Calculated properties

Ag3Pd in Pm-3m, neutral Ag vacancy, 32-atom cell, Ag-rich
functional: DFT (PBE)
defect formation energy: 1.12 eV

vanadium dioxide(R), neutral Li interstitial (Li$_{\mathrm{i}}$), 24-atom supercell, V-rich conditions
functional: DFT (PBEsol)
defect formation energy: -1.63 eV

As$_{4}$Au$_{3}$PtSr$_{4}$ in P6$_{3}$/mmc, neutral H interstitial (H$_{\mathrm{i}}$), pure-element reservoirs, 24-atom supercell
functional: DFT (PBE)
defect formation energy: 0.51 eV

Hg2Zn3S5 in Cm, neutral Hg vacancy (site 1 of 2), 30-atom cell, from the pure elements
functional: DFT-LDA
remark: doubtful: it includes the strain energy of another functional's geometry
defect formation energy: 2.17 eV

GeSiN2O in Cm, neutral Ge-on-Si antisite, 30-atom cell, from the pure elements
functional: MACE-MPA-0 (machine-learned potential)
defect formation energy: 2.77 eV

MoS$_{2}$Se$_{2}$W in P$\bar{6}$m2, neutral Se-on-W antisite (Se$_{\mathrm{W}}$), pure-element reservoirs, 24-atom supercell
functional: rev-vdW-DF2
defect formation energy: 5.61 eV

IrRhAl2 in P4/mmm, neutral Al vacancy, 32-atom cell, from the pure elements
functional: DFT (PBEsol)
defect formation energy: 2.36 eV

fluorite-type Al$_{2}$Cu, neutral Al vacancy defect (Vac$_{\mathrm{Al}}$), 48-atom supercell, Cu-rich conditions
functional: PET-OMAD-S (machine-learned potential)
defect formation energy: 1.87 eV

Na2CdCl4 in Pbam, neutral Na vacancy, 28-atom cell, from the pure elements
functional: DFT (PBEsol)
defect formation energy: 4.71 eV

PdTe$_{2}$ (palladium ditelluride) in Pa$\bar{3}$, neutral Pd vacancy defect (Vac$_{\mathrm{Pd}}$), 24-atom supercell, Te-rich conditions
functional: DFT (PBE)
remark: doubtful: it includes the strain energy of another functional's geometry
defect formation energy: 0.19 eV

GaP (gallium phosphide), neutral Ga interstitial (Ga$_{\mathrm{i}}$), 32-atom supercell, P-rich conditions
functional: DFT-LDA
defect formation energy: 4.37 eV

GeSi$_{2}$ in P3m1, neutral Si vacancy defect (Vac$_{\mathrm{Si}}$) (next to 1 Ge and 3 Si), 24-atom supercell, Ge-rich conditions
functional: RPBE
remark: doubtful: it includes the strain energy of another functional's geometry
defect formation energy: 2.79 eV